{"compound": "LiSc2AuSn2", "space_group": "I-42d, #122", "method": "r2SCAN meta-GGA", "formation enthalpy [eV atom⁻¹]": -0.61}
{"compound": "Ta2VRe", "space_group": "Fm-3m", "method": "r2SCAN meta-GGA", "formation enthalpy [eV atom⁻¹]": -0.31}
{"compound": "LiLaSiO4", "space_group": "I-4", "method": "r2SCAN meta-GGA", "formation enthalpy [eV atom⁻¹]": -3.19}
{"compound": "RbCd4Sb3", "space_group": "Cmcm, #63", "method": "r2SCAN+rVV10", "formation enthalpy [eV atom⁻¹]": -0.25}